Simulation summary

PBEsol ΔSCF on r2SCAN+rVV10 geometries predicts that a surface Al atom (bonded to 5 O, and to F of the adsorbate; 3.5 Å below the adsorbate-free surface's top heavy atom) beside intact adsorbed ClF3 on amorphous Al2O3 with 7.2 OH groups/nm² (coverage 0.90 per nm²) (remark: its lab check passed, but had no case like this; one small patch, and a learned potential made the glass; the surface is metastable, as it has a lower form; its calibration, in a metal, may not carry over; at best metastable, as a reacted form is lower) has a BE(Al 2p3/2) relative to E_vac of the surface prior to adsorption (single-line experimental calibration) of 79.03 eV.
transition-state theory on HSE06-D3(BJ)//r2SCAN+rVV10 gives the etch step (*Ge)GeHCl2 + HF(g) → *GeH + GeHCl2F(g) (HF breaking the last Ge-Ge back bond) on H-Ge(111) surface with each top Ge atom singly terminated (1.25 nm² cell) (remark: r2SCAN+rVV10 missed its lab check on barriers) a log₁₀[r(1 Torr, 25 °C)/s⁻¹] for reaction from the gas phase (r per free site) of -28.9, a log₁₀[r(1 Torr, 250 °C)/s⁻¹] for reaction from the gas phase (r per free site) of -15.3, a log₁₀[r(1 Torr, 600 °C)/s⁻¹] for reaction from the gas phase (r per free site) of -8.0, a decadic logarithm of the barrier-crossing rate constant in s⁻¹ from the adsorbed state at 25 °C of -23.5 and a decadic logarithm of the barrier-crossing rate constant in s⁻¹ from the adsorbed state at 250 °C of -8.5.
B2GP-PLYP-D3(BJ)//ωB97X-D3(BJ) gives the gas-phase dissociative electron attachment e⁻ + SbH2(OiPr) → SbH2 + OiPr⁻ (remark: not checked against measurements) a thermodynamic threshold (T = 0 K) of 1.04 eV.
HSE06-D3(BJ)//r2SCAN+rVV10 predicts that the etch step (*Si)3Si(OH) + HF(g) → (*Si)2SiF(OH) + *SiH (HF breaking the Si-Si back bond) on Si(111), with one H on each top Si atom (1.15 nm² cell) (remark: not checked against measurements) has a reactant adsorption energy (negative if bound) of -0.43 eV and an energy change on forming the product from the separated reactants of -0.35 eV.
HSE06 on r2SCAN geometries gives an O atom (bonded to 3 In and 1 Ga; 3.12 Å from the defect) at interstitial H (charge +1; as a hydroxyl; nearest metals In at 2.6 Å, In at 2.7 Å, In at 2.7 Å, In at 3.0 Å and Ga at 3.0 Å) in amorphous In-Ga oxide (In:Ga = 1:1) (remark: such values missed their lab check; a learned potential made the glass; includes a lasting rearrangement of the glass) a ¹⁷O NMR quadrupolar coupling parameter C_Q of -2.00 MHz.
optB88-vdW//r2SCAN+rVV10 predicts that the reaction HfCl4 → HfCl3* + Cl* at a full inhibitor layer of 1-hexyne (bound by BuCCH → C6H9* + ½ H2; 6.3 per nm²) on bare Ru(0001) (1.57 nm² cell) (remark: not checked against measurements; from a constrained structure, not a true saddle; the inhibitors move aside, over an unknown barrier) has a TS energy relative to separated reactants of 6.04 eV, an activation energy E_a referenced to the adsorbed state of 6.49 eV and a ΔE_TS, inhibited minus uninhibited surface, each at its best site of 8.28 eV.
r2SCAN+rVV10//rev-vdW-DF2 predicts that CCHC(O)CHCC(ads) on Rh(211) (remark: the same calculation in rev-vdW-DF2 missed its lab check; the slab's lower magnetic state isn't used) has a reaction energy to form it from the gases CH4, H2O and H2 of 7.44 eV.
r2SCAN gives the (43-73) twin boundary in WC-type TaN a minimum N-N internuclear distance of 2.72 Å, a shortest N–Ta interatomic distance of 2.09 Å and a minimum Ta-Ta internuclear distance of 2.78 Å.